Crystal & Space group & System & Theory & Remark & Result \\
\hline
wurtzite gallium mononitride & P6$_3$mc, no. 186 & B$_\text{Ga}$-B$_\text{Ga}$ pair, charge +1, spin 1/2, about C1 symmetry, nucleus: Ga with 4 N at 1.93 to 1.99 Å, 4.36 Å from the atom with the most spin & PBEsol on HSE06 geometries & - & ⁶⁹Ga quadrupole coupling constant 9.61 MHz; local spin population from Voronoi analysis 0.016 electrons \\
a free-standing (001) film of 3 cation layers cut from polar orthorhombic (Pca21) HfO2 & - & polar axis c, with 2 H2O taken up on each face and 1 × (H⁺ taken off on the positive face and H⁺ added on the negative face) per 26 Å² cell & r2SCAN+rVV10 & not checked against measurements & average Bader charge on the cations of cation plane 1, counting from the surface with positive polarization charge 2.66 e; average Bader charge on the cations of cation plane 2, counting from the surface with positive polarization charge 2.66 e; average Bader charge on the cations of cation plane 3, counting from the surface with positive polarization charge 2.67 e \\
pristine (001) facet of C54-type TiSi$_2$ & - & surface Ti atom (bonded to 7 Si, and to Ga of the adsorbate; level with the adsorbate-free surface's top heavy atom) beside reacted GaEt3 (split into C4H10Ga (on Si and Ti) and C2H5 (on Si and Ti)), coverage 0.64 per nm² & r2SCAN ΔSCF on r2SCAN+rVV10 geometries & its lab check passed, but had no case like this; the thin slab distorts; the surface is metastable, as it has a lower form; its calibration, in a metal, may not carry over; other products may be lower & Ti 2p3/2 core-level binding energy (CLBE, Fermi-level reference, aligned to one measured peak) 453.96 eV \\
isolated Si⁰–Sb⁰ atom pair & - & lowest electronic state found, relative to the separate atoms & scalar-relativistic LDA & not checked against measurements & interatomic potential at 0.25 Å 7630.8 eV; interatomic potential at 0.3 Å 5084.7 eV; interatomic potential at 0.35 Å 3526.4 eV; interatomic potential at 0.45 Å 1792.2 eV; interatomic potential at 0.5 Å 1325.7 eV; interatomic potential at 0.6 Å 780.2 eV \\
interstitial hydrogen in amorphous indium zinc oxide (In:Zn = 5:1) & - & 174-atom sample no. 1, Fermi level at the conduction band minimum, against ½H2 & DFT-r2SCAN & a learned potential made the glass; not checked against measurements & ΔE$_f$ of the most stable configuration among the sites, q = +1 -1.68 eV; lowest formation energy over sites at charge -1, considering only hydride configurations at -1 1.03 eV \\
elemental silicon & Fd$\bar{3}$m, no. 227 & periodically ordered alloy containing 1 Al_Si per 16 Si lattice sites, neutral Si15Al cell of symmetry F-43m, in tension along [111], other stresses relaxed & DFT-r2SCAN & - & true axial stress σ$_t$ under 1% tensile strain 1.28 GPa; true axial stress σ$_t$ under 2.5% tensile strain 3.38 GPa; true axial stress σ$_t$ under 5% tensile strain 7.09 GPa; true axial stress σ$_t$ under 7.5% tensile strain 10.8 GPa; true axial stress σ$_t$ under 10% tensile strain 14.2 GPa; true axial stress σ$_t$ under 12.5% tensile strain 17.1 GPa \\
gas-phase dissociative electron attachment e⁻ + LaHEt2 → LaHEt⁻ (rearranged) + C2H5 & - & - & CCSD(T)//ωB97X-D3(BJ) & not checked against measurements; spin-contaminated & thermodynamic threshold energy at 0 K 1.85 eV \\
single interstitial Li atom in a-AlN & - & charge +1, mean over cells & DD-PBE0 on r2SCAN geometries & not checked against measurements; a learned potential made the glass & barrier to diffuse 10 Å from its lowest-energy site 1.95 eV \\
gaseous AlEt2 & - & name: diethylaluminium & ωB97X-D3(BJ) & - & zero-point energy correction 3.505 eV \\
B20 CoSi & P213 & P on Co's site & RPBE & not checked against measurements & lowest principal value of the force dipole tensor (positive when it dilates the crystal) 5.0 eV; intermediate principal elastic dipole component (sign convention: positive = expansive) 9.6 eV; largest principal value of the elastic dipole tensor (positive for lattice expansion) 16.7 eV \\
aqueous cleavage of the Si-O bond of Si(CH2Cl)(OH)2-OSiH3 (a cluster model of a low-k film or a silane's monolayer) by HF with H3O⁺ & - & 3 further explicit waters, etchant at 1 mol/L, its parts already together, a second alternative to the lowest path found, associative path & LC-ωPBE-D3(BJ)/SMD//B3LYP-D4 & this method missed its lab check; the vibrations don't confirm a saddle & largest free energy barrier at 25 °C measured from the reactants or any preceding minimum 81.2 kJ/mol \\
isolated Cl⁰–Ar⁰ atom pair & - & lowest electronic state found, positive if the Ar end is positive & scalar-relativistic r2SCAN & - & permanent dipole moment (PDM) at R = 0.45 Å 2.48 D; permanent dipole moment (PDM) at R = 0.5 Å 1.72 D; permanent dipole moment (PDM) at R = 0.6 Å 1.21 D; permanent dipole moment (PDM) at R = 0.7 Å 0.80 D; permanent dipole moment (PDM) at R = 0.8 Å 0.67 D; permanent dipole moment (PDM) at R = 0.9 Å 0.68 D \\
hydrogenated amorphous silicon carbonitride (SiCN:H) with 39% H (modelled as Si36N22C28H54) & - & reaction Si-H + H2O → Si-OH + H2 of one molecule with one Si-H bond, at the bond with the lowest transition state found & r2SCAN on r2SCAN+rVV10 geometries & barely checked against measurements; the glass is a bond-switching model; probably about 0.2 eV too low, to judge by coupled cluster on molecules & activation energy E$_a$ from the lowest-energy pre-reaction state at the bond 1.56 eV \\
the reaction SiBr3N(CH3)2* → SiBr2N(CH3)2* + Br* on Si-terminated TaSi2(10-12) & - & - & harmonic transition-state theory on rev-vdW-DF2 & this method missed its lab check on barriers & lg(k$_{fwd}$/s⁻¹) at 200 °C 8.3; lg(k$_{fwd}$/s⁻¹) at 300 °C 9.0; lg(k$_{fwd}$/s⁻¹) at 400 °C 9.5; log10 of the site-normalized backward rate constant in s⁻¹ at unit coverages, 300 °C -4.4; log10 of the fraction of gas-phase collisions with the surface that lead to reaction at 300 °C -2.9 \\
Nb$_2$O$_5$ in the amorphous state & - & reaction Nb-O + H2O → Nb-OH + H-O of one molecule with one Nb-O bond, at one 1.91 Å bond picked as typical, with the attacked Nb bonded to 5 O, and the leaving O to 2 Nb at an angle of 151° to the bond & r2SCAN on r2SCAN+rVV10 geometries & not checked against measurements; a learned potential made the glass; other bonds change too; the search is unsure in glasses with a metal & pre-reactive complex energy relative to the separated reactants (free molecule and empty glass) -0.82 eV \\
gaseous tetrakis(diethylamido)zirconium (Zr(NEt2)4) & - & Zr atom (bonded to 4 N), isolated molecule & HSE06 ΔSCF on r2SCAN+rVV10 geometries & its lab check passed, but lacked some of these elements; its calibration, in a metal, may not carry over; less sure for a transition metal in a compound & zirconium 3d5/2 ionisation energy referred to the vacuum level and calibrated against one measured line 185.09 eV \\
4H-SiC & P63mc & Be on C's site, on the quasi-cubic site of C, net spin 1 μB at charge +3 and 0 μB at charge +2 & HISS & it has rearranged away from the named sites; a lower electronic state was found; such values missed their lab check & vertical PL energy, conduction band electron captured by the defect at q = +3 1.72 eV; vertical defect-to-conduction-band transition energy, initial charge +2 3.32 eV; vertical photoluminescence energy for hole capture at charge +2 0.36 eV; E$_{abs}$ for hole photoemission to the valence band from q = +3 (vertical) 1.96 eV \\
a-In–Ga–Zn–O with cation ratio In:Ga:Zn = 5:1:3 & - & O atom (bonded to 1 In, 1 Ga and 1 Zn at 1.83 to 2.15 Å), defect-free, quenched sample 3 & HSE06 on r2SCAN geometries & such values missed their lab check; a learned potential made the glass & ¹⁷O quadrupole coupling constant (C_Q) 3.46 MHz \\
AlCl* → Al* + Cl* on Al-terminated Al$_3$Ta(110) & - & - & rev-vdW-DF2 & the saddle is mainly another motion than the bond's breaking & TS Al···Cl distance (bond cleavage) 2.26 Å; transition-state imaginary-mode wavenumber with immobile slab atoms, sign dropped 50 1/cm; net Bader charge of the adsorbate at the transition state -0.33 e; ΔE$_{ZPE}$‡ for the forward reaction -0.02 eV \\
gaseous YI2 & - & name: yttrium diiodide & ωB97M-V//ωB97X-D3(BJ) & - & positive-ion energy change on relaxing from the neutral's geometry -0.05 eV; energy change of the anion on relaxation from the neutral geometry -0.26 eV \\
InGaZnO$_4$ in the amorphous state & - & In atom (neighbours O at 2.08, 2.09, 2.13, 2.20 and 2.27 Å; nearest metal Zn at 3.11 Å; 2.35 Å from the defect) at an O vacancy (charge +2; the missing O was bonded to 3 In and 1 Zn; nearest metals In at 2.2 Å, In at 2.4 Å, Zn at 2.5 Å, In at 2.5 Å and Zn at 3.1 Å) & r2SCAN ΔSCF & not checked against measurements; a learned potential made the glass; without the cell's charged background, about 0.2 eV higher per unit of positive charge & In 3d XPS binding energy shift vs. the mean over In atoms in the defect-free film 0.61 eV \\
SiF$_3$* → SiF$_2$* + F* on the Ni/Si-terminated NiSi(010) surface (lattice parameters b < a < c) & - & - & harmonic transition-state theory on rev-vdW-DF2 & this method missed its lab check on barriers & lg(k$_{fwd}$/s⁻¹) at 200 °C 8.9; lg(k$_{fwd}$/s⁻¹) at 300 °C 9.5; lg(k$_{fwd}$/s⁻¹) at 400 °C 10.0; log10 of the site-normalized backward rate constant in s⁻¹ at unit coverages, 300 °C 7.0 \\
wet-etch step in which aqueous OH⁻ breaks the Si-H bond of the silicon model cluster Si(SiH$_3$)(OH)$_2$-H & - & 3 further explicit waters, etchant at 1 mol/L, associative path & DLPNO-CCSD(T)/CBS//B3LYP-D4 plus ωB97M-V/SMD solvation & this method missed its lab check & G(product complex) − G(separated reactants) at 25 °C -101.6 kJ/mol \\
reaction Ti(GeH$_3$)Cl$_3$(g) + e⁻ → TiCl$_3$⁺(g) + GeH$_3$(g) + 2e⁻ & - & - & r2SCAN-D4//ωB97X-D3(BJ) & not checked against measurements & thermodynamic threshold energy at 0 K 10.41 eV \\